MACE-MPA-0 (machine-learned potential) run on Ba2Pb4TiO8 (I4/mmm) finished: formation enthalpy = -1.91 eV per atom
PBEsol run on PbGe3 (R3m) finished: formation enthalpy = 0.20 eV per atom
optB88-vdW run on orthorhombic Rb2ZnPo2 (Ibam, #72) finished: formation enthalpy = -0.81 eV per atom
HSE06 run on tetragonal InAg6Al (P4/mmm, #123) (remark: doubtful: it includes the strain energy of another functional's geometry) finished: formation enthalpy = -0.04 eV per atom
HSE06+D3(BJ) run on NaCuBi2O2S2 (P-4m2) (remark: doubtful: it includes the strain energy of another functional's geometry) finished: formation enthalpy = -0.91 eV per atom
MACE-MPA-0 (machine-learned potential) run on orthorhombic Al3P2Sb (Immm, #71) finished: formation enthalpy = -0.18 eV per atom
MACE-MPA-0 (machine-learned potential) run on trigonal Zn3STe2 (P3m1, #156) finished: formation enthalpy = -0.54 eV per atom
PET-MAD-S 1.6 (machine-learned potential) run on TaV2Mo3 (I4/mmm) finished: formation enthalpy = -0.12 eV per atom
LDA run on orthorhombic CsAu2As (Cmcm, #63) finished: formation enthalpy = -0.27 eV per atom
r²SCAN run on MnPb3S2Te2 (R-3m) finished: formation enthalpy = -0.57 eV per atom
optB88-vdW run on SnZrS2Se2 (C2/m) finished: formation enthalpy = -1.02 eV per atom
LDA run on Nb2Ge (I4/mmm) finished: formation enthalpy = -0.32 eV per atom
r²SCAN run on Au2SnSb (Pmc21) (remark: doubtful: it includes the strain energy of another functional's geometry) finished: formation enthalpy = -0.02 eV per atom
OFR2 run on Ba2In6Cd (P-3m1) (remark: doubtful: it includes the strain energy of another functional's geometry) finished: formation enthalpy = -0.43 eV per atom
MACE-MPA-0 (machine-learned potential) run on rhombohedral Ba4N2BrI (R-3m, #166) finished: formation enthalpy = -1.19 eV per atom
MACE-MPA-0 (machine-learned potential) run on Rh4NiAgZn6 (I4/mmm) finished: formation enthalpy = -0.32 eV per atom
BEEF-vdW run on hexagonal Na3Ba3As2Bi (P-62m, #189) finished: formation enthalpy = -0.85 eV per atom
LAK run on tetragonal KLiSn4Cl10 (I422, #97) (remark: doubtful: it includes the strain energy of another functional's geometry) finished: formation enthalpy = -1.43 eV per atom
vdW-DF2 run on monoclinic N2Se3O2 (C2/c, #15) (remark: doubtful: it includes the strain energy of another functional's geometry) finished: formation enthalpy = 0.23 eV per atom
HSE06 run on tetragonal RuPd8 (I4/mmm, #139) finished: formation enthalpy = -0.07 eV per atom
PBEsol run on cubic Sc3Sn (Pm-3m, #221) finished: formation enthalpy = -0.47 eV per atom
SOGGA11 run on Ag5Au3 (P4/mmm) finished: formation enthalpy = -0.02 eV per atom
PBEsol run on orthorhombic Au12Bi3Sb (Fmm2, #42) finished: formation enthalpy = 0.01 eV per atom
r²SCAN run on rhombohedral Zr2WHf2C5 (R-3m, #166) finished: formation enthalpy = -0.87 eV per atom